Simulation summary

At the BEEF-vdW level, the Hf-Ru-Co compound Hf5Ru4Co (#123) (remark: doubtful: it includes the strain energy of another functional's geometry) shows a ΔHf of -0.7 eV/atom.
According to DFT-r2SCAN, In6Al3GaP2As8 (#5) has a ΔHf of -0.5 eV/atom.
At the DFT-HSE06 level, CsO4Br (I41/amd) shows a ΔHf of -0.4 eV/atom.
According to AM05, strontium gallium antimonide (SrGaSb) (#62) (remark: doubtful: it includes the strain energy of another functional's geometry) has a ΔHf of -0.7 eV/atom.
According to PET-OMat-S (machine-learned potential), iron nickel boride (Fe3NiB2) (#42) has a ΔHf of -0.3 eV/atom.
According to r²SCAN+D3(BJ)-ATM, In2Ga2PSb3 (#156) has a ΔHf of -0.2 eV/atom.
At the optB88-vdW level, tin germanide (SnGe) (#8) (remark: doubtful: it includes the strain energy of another functional's geometry) shows a ΔHf of 0.1 eV/atom.
At the AM05 level, the Sr-Ag-Ga compound Sr2AgGa (#123) (remark: doubtful: it includes the strain energy of another functional's geometry) shows a ΔHf of -0.3 eV/atom.
At the r²SCAN-L level, the Sc-Pd-Zn compound Sc2PdZn6 (#12) (remark: doubtful: it includes the strain energy of another functional's geometry) shows a ΔHf of -0.3 eV/atom.
According to DFT-PBEsol, the Sc-Ag-Au-Al compound Sc2AgAuAl2 (#143) has a ΔHf of -0.6 eV/atom.
According to PET-OMat-S (machine-learned potential), the Ta-Nb-Ni compound TaNbNi10 (#2) has a ΔHf of -0.2 eV/atom.
According to DFT-HSE06, scandium titanium arsenide (Sc5TiAs6) (#12) (remark: doubtful: it includes the strain energy of another functional's geometry) has a ΔHf of -1.5 eV/atom.
At the DFT-PBEsol level, the Fe-Pd-Pt compound Fe2Pd3Pt3 (#69) (remark: not the ground state) shows a ΔHf of -0.1 eV/atom.
According to mBEEF, BaCaAg2TeSF2 (#44) (remark: doubtful: it includes the strain energy of another functional's geometry) has a ΔHf of -2.1 eV/atom.
At the r²SCAN+SOC level, hafnium titanium nitride (Hf3Ti2N5) (#139) shows a ΔHf of -1.9 eV/atom.
According to r²SCAN+rVV10, Ti2CoNiSi2 (Pmc21) (remark: doubtful: it includes the strain energy of another functional's geometry) has a ΔHf of -0.8 eV/atom.